First-principles data

Bi7C12La21Mn8 (Fm-3m), neutral missing Mn atom, manganese chemical potential at its upper limit
functional: r2SCAN
unrelaxed defect formation energy: 3.01 eV
change in total magnetic moment: 3.3 Bohr magnetons